Crystal & System & Theory & Remark & Result \\
\hline
InGaZnO$_4$ quenched into the amorphous state at 270 K ps⁻¹ & Zn atom (neighbours O at 1.88, 1.94 and 2.11 Å; H at 1.67 Å; nearest metal In at 2.98 Å; 1.67 Å from the defect) at interstitial H (charge -1; as H on metal; nearest metals Zn at 1.7 Å, In at 1.8 Å, Ga at 3.0 Å, Zn at 3.0 Å and Ga at 3.5 Å) & LAK ΔSCF on r²SCAN geometries & not checked against measurements; a learned potential made the glass; usually not the lowest form at this charge; without the cell's charged background, about 0.2 eV higher per unit of positive charge & Zn 2p core-level shift (CLS) from the mean Zn binding energy in the pristine film -0.18 eV \\
4H-SiC & oxygen replacing carbon complexed with oxygen replacing carbon, 4H polytype, charge 0, on the C site with 4 Si at 1.88 to 1.90 Å, atom: Si with 1 O at 1.67 Å, 2 C at 1.87 to 1.89 Å and 1 Si at 2.33 Å, 1.6 Å from the defect & PBEsol ΔSCF on r²SCAN geometries & such values missed their lab check; the frozen core may make Si's shifts 10 to 20% too large & Si 2p BE shift referenced to the same crystallographic site in the pristine host -0.35 eV; Si 2p core-level shift with respect to the site-averaged pristine bulk value -0.37 eV \\
La,Sc-codoped m-Hf$_{0.5}$Zr$_{0.5}$O$_2$ (P21/c), 3.12% La and 3.12% Sc per cation site, compensating V_O on 1.56% of O sites & no applied stress, one SQS realization with cell contents Hf$_{15}$Zr$_{15}$LaScO$_{63}$ & DFT-LDA & not checked against measurements & direction-averaged optical permittivity 5.12 \\
rutile TiO2 with 1 Sn for Ti in 8 formula units & (101) film clamped to the lattice of MoO2, space group P1, the ideal rutile cell's axes & PBEsol on r²SCAN+rVV10 geometries & this method missed its lab check; for one orientation of the dopants & optical dielectric constant along the a axis 6.06; optical dielectric constant along the b axis 6.29; high-frequency dielectric constant along c 7.82 \\
amorphous In-Ga-Zn-O (In:Ga:Zn = 10:1:1) & H atom (of a hydroxyl; nearest O at 1.037 and 1.43 Å; its O has In at 2.10 Å (which has 6 O), In at 2.20 Å (6 O), In at 2.27 Å (6 O)) at interstitial H (charge +1; as a hydroxyl; nearest metals In at 2.5 Å, In at 2.6 Å, In at 2.8 Å, In at 2.9 Å and In at 2.9 Å) & HSE06 on r²SCAN geometries & such values missed their lab check, which had only other elements; a learned potential made the glass; the structure isn't a minimum in HSE06; includes a lasting rearrangement of the glass & ²H quadrupolar coupling constant (C_Q) 0.120 MHz; asymmetry parameter η of the electric field gradient tensor 0.15 \\
*WF$_2$ → *WF + *F on t-WSi$_2$(112) (tetragonal phase, Si-terminated) & - & optB88-vdW//rev-vdW-DF2 & the same calculation in rev-vdW-DF2 missed its lab check & E$_a$ from the adsorbed reactant 0.04 eV \\
3C-SiC:Bi (F-43m, [Bi] = 1.8×10²¹ cm⁻³, 3.7% of C sites) & periodically repeated neutral dopants, lattice constants fixed at the undoped r2SCAN values, no SOC & r2SCAN meta-GGA & the same calculation in HSE06 missed its lab check & optical effective mass of electrons m*$_{opt}$ 0.373 mₑ; bare plasma energy 2.57 eV \\
ligand redistribution MoO$_2$I$_2$(g) + SiH$_2$Cl$_2$(g) → MoO$_2$ClI(g) + SiH$_2$ClI(g) & - & r²SCAN-D4//ωB97X-D3(BJ) & not checked against measurements & activation enthalpy ΔH‡ at 298 K for the singlet pathway from isolated reactants 107.3 kJ mol⁻¹ \\
SiMe4 adsorbed on amorphous Al2O3 with 7.2 OH per nm² & intact molecule, surface coverage 0.90 nm^-2 & RPBE-D3//r²SCAN+rVV10 & not checked against measurements; one small patch, and a learned potential made the glass; the surface is metastable, as it has a lower form & energy of adsorption, negative when adsorption is favorable -0.57 eV \\
Si-N bond scission by aqueous HF in Si(OH)$_3$-NHSiH$_3$ (a model cluster for Si3N4) & 3 added explicit waters, c(etchant) = 1 mol/L, along the associative path & ωB97M-V/SMD//B3LYP-D4 & this method missed its lab check; ωB97M-V's Si-N barriers are far below those from measured etch rates & electronic part (gas phase) of the Gibbs activation barrier at 25 °C -19.7 kJ mol⁻¹; solvation part of ΔG$_{act}$ (continuum model, T = 25 °C) -3.0 kJ mol⁻¹; zero-point energy contribution to the Gibbs free energy of activation at 25 °C 16.6 kJ mol⁻¹; ΔH$_{therm}$ contribution to ΔG‡(25 °C) -2.4 kJ mol⁻¹; entropic contribution (−TΔS‡) to the Gibbs free energy of activation at 25 °C 54.7 kJ mol⁻¹ \\
COOH surface species on a NbSi$_2$(10-12) slab with silicon termination & - & r²SCAN+rVV10//rev-vdW-DF2 & the same calculation in rev-vdW-DF2 missed its lab check & formation energy w.r.t. H$_2$O(g) + CH$_4$(g) + H$_2$(g) 1.41 eV \\
reaction CuCl* → Cu* + Cl* on Al-terminated θ-CuAl2(001) precovered with 15.7 Al per nm² & A = 1.46 nm² & harmonic transition-state theory on r²SCAN+rVV10//rev-vdW-DF2 & the same calculation in rev-vdW-DF2 missed its lab check on clean surfaces' barriers; the surface itself rearranges; an adsorbed state may be short-lived & log10(k$_{rev}$/s⁻¹) at 300 °C, per site at unit coverages 8.0 \\
vapor-phase conversion of IrCl(CO)$_2$ into IrH(NH$_2$)Cl(CO)$_2$ via NH$_3$ oxidative addition & - & transition-state theory with Eckart tunneling on r²SCAN-D4//ωB97X-D3(BJ) & the same calculation in ωB97M-V missed its lab check on rates; may be far slower at low pressure; the pair may be trapped as a complex & log₁₀ of the rate coefficient in cm³ molecule⁻¹ s⁻¹ at 100 °C in the high-pressure limit -14.3; log₁₀ of the rate coefficient in cm³ molecule⁻¹ s⁻¹ at 200 °C in the high-pressure limit -14.2; log₁₀ of the rate coefficient in cm³ molecule⁻¹ s⁻¹ at 300 °C in the high-pressure limit -14.1; log₁₀ of the rate coefficient in cm³ molecule⁻¹ s⁻¹ at 400 °C in the high-pressure limit -13.9 \\
GaEt3 adsorbed on fluorinated bixbyite In2O3(111), with 10.1 F per nm² & intact molecule, surface coverage 0.56 nm^-2 & rev-vdW-DF2//r²SCAN+rVV10 & not checked against measurements; its spin isn't that in which it was relaxed; the gap nearly closes, so it's sensitive to the cell and method; one of several forms of this termination; at best metastable, as a reacted form is lower in r2SCAN+rVV10 & energy of adsorption, negative when adsorption is favorable -1.46 eV \\
chlorine-terminated Ge(001)-2×1 surface & reaction SiH4(g) + Cl* → SiH3* + HCl(g) (exchange with a surface group; the two bonds swap partners) at a surface Ge atom, surface supercell of 2.56 nm² & transition-state theory on RPBE//r²SCAN+rVV10 & not checked against measurements & base-10 logarithm of the per-site rate (s⁻¹, per free site) of barrier crossing from the gas at 1 Torr and 300 °C -16.1; base-10 logarithm of the per-site rate (s⁻¹, per free site) of barrier crossing from the gas at 1 Torr and 400 °C -13.2; base-10 logarithm of the per-site rate (s⁻¹, per free site) of barrier crossing from the gas at 1 Torr and 500 °C -11.1 \\
boron substituting for silicon with added hydrogen close to the interface between SiO$_2$ and Si(001) & 3.7 Å on the silicon side of interface no. 1 & HISS & one site in one model; the passivant doesn't stay bonded at the defect; its depth differs with its charge; not checked against measurements & E$_b$(H) at constant q = -1 (vs. free H atom, E$_b$ > 0 means bound) 1.09 eV \\
Cl + Fe system (two neutral atoms in free space) & pair energy minus the sum of the isolated-atom energies, lowest state found & scalar-relativistic Hartree-Fock & not checked against measurements & interaction energy at a separation of 1.1 Å 44.84 eV; interaction energy at a separation of 1.2 Å 29.81 eV; interaction energy at a separation of 1.3 Å 19.68 eV; interaction energy at a separation of 1.4 Å 12.67 eV; interaction energy at a separation of 1.5 Å 7.553 eV; interaction energy at a separation of 1.6 Å 3.796 eV \\
the gas-phase reaction MoOCl4 + B(OH)(OSiH3)2 → Mo(OB(OSiH3)2)(OH)Cl4 & second reactant: a molecular model of boron's hydroxyl; surface modeled: silica & transition-state theory with Eckart tunneling on ωB97M-V//ωB97X-D3(BJ) (ωB97X-V for some structures) & not checked against measurements & log₁₀ of the rate coefficient in cm³ molecule⁻¹ s⁻¹ at 100 °C in the high-pressure limit -33.0; log₁₀ of the rate coefficient in cm³ molecule⁻¹ s⁻¹ at 200 °C in the high-pressure limit -29.5; log₁₀ of the rate coefficient in cm³ molecule⁻¹ s⁻¹ at 300 °C in the high-pressure limit -27.1; log₁₀ of the rate coefficient in cm³ molecule⁻¹ s⁻¹ at 400 °C in the high-pressure limit -25.4 \\
decomposition of surface-bound CH$_3$OH to surface-bound CH$_3$O and H on Rh(111) with 9.9 coadsorbed CO per nm² & A = 1.01 nm² & rev-vdW-DF2 & the barrier may be too high, as the path starts above the reactants' lowest state & breaking O-H bond distance at the TS 1.46 Å; ν‡ (magnitude of the imaginary frequency, fixed slab) 803 cm⁻¹; net QTAIM charge on the adsorbate in the transition state -0.10 e; zero-point energy contribution to the forward activation barrier -0.20 eV \\
gas-phase ion-pair formation e⁻ + SiH3Ph → SiH2Ph⁺ + H⁻ + e⁻ & - & B2GP-PLYP-D3(BJ)//ωB97X-D3(BJ) & not checked against measurements & reaction threshold energy from thermochemistry at 0 K 9.92 eV \\
surface reaction CH$_3$CH$_2$C_ads → CH$_3$CHC_ads + H_ads on NiSi(111), Ni/Si termination & - & r²SCAN+rVV10//rev-vdW-DF2 & the same calculation in rev-vdW-DF2 missed its lab check & E$_a$ from the adsorbed reactant 0.66 eV \\
CH3CH2CH2CH3 adsorbed on W(110) & - & rev-vdW-DF2 & this method missed its lab check on binding energies & harmonic ΔG$_{ads}$ at 200 °C, 10 Pa 0.64 eV; harmonic ΔG$_{ads}$ at 300 °C, 10 Pa 0.87 eV; harmonic ΔG$_{ads}$ at 400 °C, 10 Pa 1.10 eV \\
a-SiO$_2$ (4.1 OH/nm²) & triethylaluminium adsorbed, supercell area of 1.45 nm² & transition-state theory on r²SCAN+rVV10 & not checked against measurements; one patch of a glass that a learned potential made; the slab has a lower form & E$_a$(molecular desorption, 250 °C) in the Arrhenius rate law 1.16 eV; log₁₀ of the Arrhenius prefactor for desorption of the intact molecule, in s⁻¹, at 250 °C 19.8; log10 of the molecular desorption rate constant in s⁻¹ at 150 °C 6.0; log10 of the molecular desorption rate constant in s⁻¹ at 250 °C 8.6; log10 of the molecular desorption rate constant in s⁻¹ at 350 °C 10.4; log10 of the molecular desorption rate constant in s⁻¹ at 450 °C 11.7 \\
a-TiO$_2$ (4.1 OH/nm²) & reaction O-H* + Ru(tmm)(CO)3 → O-Ru(CO)3(tmm·H)* (Ru(tmm)(CO)3 = tricarbonyl(trimethylenemethane)ruthenium) at a full inhibitor layer of (dimethylamino)trimethylsilane (bound by SiMe3(NMe2) + H* → SiC3H9* + C2H7N; 3.4 per nm²), less one molecule per cell,, supercell area 1.46 nm², p$_{gas}$ = 10 Pa & transition-state theory on optB88-vdW//r²SCAN+rVV10 & not checked against measurements; one patch of a glass that a learned potential made; with estimated vibrations & E$_a$(from adsorbed state, 250 °C) in the Arrhenius rate law 0.57 eV; log10 of the rate constant from the adsorbed state in s⁻¹ at 250 °C 5.9; lg(k$_{rev}$/s⁻¹), T = 250 °C 3.7; log10 of the site-normalised forward rate (s⁻¹) at 250 °C, reverse step neglected -1.3 \\